DFT results

NiS2 (Pnnm), (100) surface, 18.1 Å film
functional: HSE06
remark: doubtful: it includes the strain energy of another functional's geometry
surface energy γ: 0.47 J/m²

monoclinic ordered ZrIrSi0.25Ge0.75 (Pm)
functional: r2SCAN
transverse elastic wave velocity in the polycrystal: 2.981 km s⁻¹
elastic Debye temperature θ_D: 387.7 K

tetragonal ScSr2O3Cl (P4/nmm), (100) face, t_film = 8.1 Å
functional: PBEsol
EA: 1.58 eV

Cr2Ag2SbS6 (C2/m)
functional: PBEsol
K_0: 56 GPa

BaIrSbO6 (P312)
functional: HISS
computed band gap: 2.40 eV

orthorhombic AlY (Cmcm), (001) face, t_film = 4.4 Å
functional: PBEsol
surface energy γ: 1.31 J/m²

ullmannite-type IrSbSe (P213)
functional: vdW-DF-cx
remark: doubtful: it includes the strain energy of another functional's geometry
E_f: -0.45 eV per atom

hexagonal IrScY (P-62m)
functional: r2SCAN
unit-cell edge length a: 7.085 Å
c-axis length: 4.507 Å
mass per unit volume: 8.290 g/cc
mean nearest-neighbour (NN) spacing: 2.790 Å
minimum interatomic distance: 2.686 Å